Simulation summary

Compound; Symmetry; Theory; Remark; Result
SeSn₃Te₅Zn₃; P2/m; PET-OMAD-S (machine-learned potential); -; lowest optical phonon frequency at Γ (imaginary shown as negative) -59.12 1/cm
Ge₂Hf₃Ni₃Si; P6̄2m; DFT-LDA; doubtful: it includes the strain energy of another functional's geometry; enthalpy of formation -0.80 eV atom⁻¹